DFT results

Within r²SCAN, HgIr2Se4(311) in Fd-3m is found to have a surface formation energy of 0.82 J/m2.

The (201) surface of LiAlC in Pnma was studied in r²SCAN, where its surface formation energy equals 1.33 J/m2.

Ru4Si3(010) in Pnma was studied in r²SCAN, where its surface formation energy equals 2.18 J/m2.

Within r²SCAN, the (111) surface of Zn4Be3Si3O12 in P-43n (remark: may be polar) is found to have a surface formation energy of 1.10 J/m2.

lithium chromate(01-12) in R-3 (spin polarization neglected) was studied in r2SCAN+U, where its surface formation energy equals 0.45 J/m2.

Mg6IrV11O36(100) in Cm was studied in r²SCAN (remark: may be polar), where its surface formation energy equals 0.65 J/m2.

Within r2SCAN+rVV10, Ba5Ga2(211) in Ibam is found to have a surface formation energy of 0.42 J/m2.

The (100) surface of Zn(NO3)2 in Pa-3 was studied in r²SCAN, where its surface formation energy equals 0.29 J/m2.

Within r²SCAN, Ti4Re3Pd(201) in P4/mmm is found to have a surface formation energy of 2.93 J/m2.

Within r²SCAN, Y2MgHfS6(11-2) in P21/c is found to have a surface formation energy of 0.68 J/m2.

double perovskite calcium orthotellurate(010) was studied in r²SCAN, where its surface formation energy equals 1.36 J/m2.

Within r²SCAN, FePd13(011) in C2/m is found to have a surface formation energy of 1.56 J/m2.

Within r2SCAN+rVV10, LiGdHg16Be2Se20(101) in P1 is found to have a surface formation energy of 0.36 J/m2.

Within r²SCAN, NiCu2Au5(001) in P4/mmm is found to have a surface formation energy of 0.91 J/m2.

full-Heusler Pd2HfSn(111) was studied in GGA-PBEsol, where its surface formation energy equals 1.50 J/m2.

VCr2(103) in I4/mmm was studied in r²SCAN, where its surface formation energy equals 2.68 J/m2.